According to HISS, the (010) surface of MnGa2O4 (C2/m) (4.5 Å film) (remark: not the ground state) has a computed electronic band gap of 2.95 eV. At the rVV10 level, Cl substituting for Se (site 2 of 4) in Hf2ZrSnSe8 (P2/m) (1 in 16) shows a unit-cell edge length a of 6.741 Å, a b lattice parameter of 3.819 Å, a c-axis lattice parameter of 12.35 Å, an avg. dopant–NN distance (3 neighbors) of 2.805 Å and an atomic volume change ΔΩ/Ω_0 of 0.677 %. According to PET-OMat-S (machine-learned potential), Ti3TaNb2Ge4 (Amm2) has a G_Hill of 81.53 GPa, a VRH Young's modulus of 208.2 GPa, a highest zone-center phonon frequency of the computed cell of 300.6 cm^-1, a ΔH_mix relative to Ti3Ta3Ge4 (Amm2) and Ti3Nb3Ge4 (Amm2) of 9.582 meV/atom, a ν_VRH of 0.277 and a longitudinal wave velocity of the polycrystalline aggregate of 5.730 km/s. At the HISS level, HfNb2CN2(110) (I4mm) (8.9 Å slab) shows an electronic density of states near the Fermi level (within about 0.2 eV) of 0.212 states/eV per atom. According to GGA-PBEsol, V5Ru6Si(010) (Cmmm) (6.3 Å slab) has an electronic density of states near the Fermi level (within about 0.2 eV) of 1.039 states/eV per atom. According to SevenNet-0 (machine-learned potential), Sc8As3PSe4 (R-3m) has a Debye temperature (elastic) of 318.8 K. At the r²SCAN level, Au3Sn2Sb2(110) (C2/m) (12.1 Å slab) shows a computed electronic band gap of 0.00 eV. According to GGA-PBEsol, Nb5W3(110) (P4/mmm) (6.8 Å slab) has a computed electronic band gap of 0.00 eV. At the r²SCAN level, CoPt2Ni4(100) (C2/m) (8.4 Å slab) (remark: doubtful: it includes the strain energy of another functional's geometry) shows an E_surf of 2.04 J/m^2. At the rMS-RPBEl level, the (001) surface of MgZrTiO5 (C2/m) (10.2 Å film) shows an E_surf of 1.28 J/m^2. At the HSE06 level, CaLa2ZrO6(11-20) (R-3) (8.9 Å slab) shows an electron affinity of 1.45 eV. At the r²SCAN level, Ca5AuZn4 (P4/mmm) shows an electronic density of states near the Fermi level (within about 0.4 eV) of 0.634 states/eV per atom. According to PBEsol+DMFT, Y3CoTe(010) (P2_1/m) (5.8 Å slab) has a computed electronic band gap of 0.00 eV. At the HSE06 level, a neutral gold antisite on the silver site in Au2AgCuIn2 (P-4m2) (24 atoms per supercell, pure elements as reference) (remark: doubtful: it includes the strain energy of another functional's geometry) shows a ΔE_f of -0.19 eV. At the HISS+SOC level, InGa3Al2N6(100) (C2) (14.4 Å slab) (remark: doubtful: it includes the strain energy of another functional's geometry) shows an E_surf of 2.18 J/m^2. According to LDA, Ca2FeReO6(010) (P2_1/c) (11.1 Å slab) (remark: doubtful) has a largest on-site spin moment of 3.385 Bohr magnetons. According to LAK, Cs2AgAuTe2 (P-6m2) has a computed highest occupied to lowest unoccupied eigenvalue gap of 0.000 eV. At the MACE-MPA-0+D3(BJ) (machine-learned potential) level, a scandium-on-tin substitution in kesterite-type CZTS (on 1 of 4 sublattice sites) shows a ΔE_sub of -2.88 eV. At the r²SCAN level, a magnesium-on-silver substitution in Au4Ag (I4/mmm) (on 1 of 5 sublattice sites) shows an electronic density of states near the Fermi level (within about 0.4 eV) of 0.251 states/eV per atom. At the r²SCAN level, the (001) surface of La3Y2Au3 (Immm) (10.9 Å film) shows an electronic density of states near the Fermi level (within about 0.2 eV) of 1.361 states/eV per atom. According to GGA-PBEsol, AgCu5(110) (Amm2) (6.7 Å slab) has an electronic density of states near the Fermi level (within about 0.2 eV) of 0.323 states/eV per atom. According to GGA-PBEsol, a neutral C interstitial in Nb2MoSi2 (P4/mbm) (30-atom cell) has an electronic density of states near the Fermi level (within about 0.4 eV) of 0.662 states/eV per atom. According to GGA-PBEsol, an arsenic-on-phosphorus substitution (5-fold site) in molybdenum diphosphide (MoP2) (Cmc2_1) (As doping level: 4.17%) has an electronic density of states near the Fermi level (within about 0.4 eV) of 0.176 states/eV per atom. At the BLYP level, ordered Hf0.5Zr0.5Ga3 (P4/mmm) shows an electronic density of states near the Fermi level (within about 0.4 eV) of 0.404 states/eV per atom.